Simulation summary

Formula; Symmetry; Case; Method; Result
zinc-blende indium antimonide; F-43m, No. 216; Mo_In; r2SCAN+rVV10; "minimum Mo–Sb interatomic distance in charge state +1 2.69 Å; Mo displacement from the ideal lattice site, charge state +1 0.11 Å"
AlSb; F-43m; Mo on Al's site; HSE06; "minimum Mo–Sb interatomic distance in charge state +1 2.68 Å; Mo displacement from the ideal lattice site, charge state +1 0.12 Å; minimum Mo–Sb interatomic distance in charge state 0 2.70 Å; Mo displacement from the ideal lattice site, charge state 0 0.08 Å; minimum Mo–Sb interatomic distance in charge state -1 2.71 Å; Mo displacement from the ideal lattice site, charge state -1 0.01 Å"